{"formula": "HfTaV4", "sg": "R-3m", "case": "-4.5% biaxial strain in the (11-20) plane", "xc": "DFT-PBEsol", "remark": "doubtful", "mean density of states in a window of roughly ±0.4 eV centred on EF [states/eV per atom]": 1.308}
{"formula": "Hf2ZrNbO8", "sg": "Amm2, no. 38", "case": "(010)-plane biaxial strain: -0.5%", "xc": "DFT-PBEsol", "remark": "doubtful: the average over energy may be far from the value at the Fermi level itself, and can even change the other way", "mean density of states in a window of roughly ±0.4 eV centred on EF [states/eV per atom]": 0.305}